First-principles data

## Mo(PF₃)₄* dissociation into Mo(PF₃)₃* and PF₃* on Mo(110)
harmonic transition-state theory on r2SCAN+rVV10//rev-vdW-DF2 results
remark: the same calculation in rev-vdW-DF2 missed its lab check on barriers; an earlier saddle may be higher
log10 of the forward rate constant in s⁻¹ (200 °C): 8.7
log10 of the forward rate constant in s⁻¹ (300 °C): 9.3
log10 of the forward rate constant in s⁻¹ (400 °C): 9.8
log10 of the backward rate constant in s⁻¹ (300 °C, per site at unit coverages): 1.9

## the reaction Ru(EtCp)(dmpd)* + O* → Ru(dmpd)* + cyclo[C(CH2CH3)(O)CHCHCHCH]* on Ru(0001) precovered with 5.0 O per nm², 1.59 nm² cell, dmpd: 2,4-dimethylpentadienyl
harmonic transition-state theory on RPBE//rev-vdW-DF2 results
remark: a lower path, on which other bonds change too, may exist; DFT didn't follow the whole path; may be too fast, as any rise to the separated fragments isn't counted
log10 of the forward rate constant in s⁻¹ (200 °C, per site at unit coverages): -7.2
log10 of the forward rate constant in s⁻¹ (300 °C, per site at unit coverages): -3.6
log10 of the forward rate constant in s⁻¹ (400 °C, per site at unit coverages): -1.2

## the reaction SiH3OC(CF3)(CHC(CF3)(O))* → SiH2OC(CF3)(CHC(CF3)(O))* + H* on Rh(211)
harmonic transition-state theory on r2SCAN+rVV10//rev-vdW-DF2 results
remark: the same calculation in rev-vdW-DF2 missed its lab check on barriers; a much lower path may exist; it probably has a faster way to split; no saddle was found on the path; the slab's lower magnetic state isn't used; further bonds break past the saddle
log10 of the forward rate constant in s⁻¹ (200 °C): -11.5
log10 of the forward rate constant in s⁻¹ (300 °C): -6.8
log10 of the forward rate constant in s⁻¹ (400 °C): -3.5
log10 of the backward rate constant in s⁻¹ (300 °C, per site at unit coverages): -23.7
log10 of the reaction probability per collision from the gas (300 °C): -0.2